Computed values

The initial uptake of (cyclopentadienyl)tris(dimethylamido)hafnium after the inhibitor 1,2,4-triazole (100 Pa; a layer with a one-molecule gap in each cell wherever it stays) on clean W(110) vs. amorphous SiO2 with 4.1 OH/nm² (precursor partial pressure 10 Pa) was studied in transition-state theory on r²SCAN+rVV10 (no better than guessing on published processes) (remark: this method missed its lab check on sticking probabilities; first steps on ideal surfaces, not a film's selectivity; one patch of a glass that a learned potential made; the slab has a lower form; this approach missed its lab check on selectivity; uptake on W(110) may be too high), where its log10(R_W(110)/R_SiO2) for uptake at 150 °C equals 0.0, its log10(R_W(110)/R_SiO2) for uptake at 250 °C equals 0.0 and its log10(R_W(110)/R_SiO2) for uptake at 350 °C equals 0.0.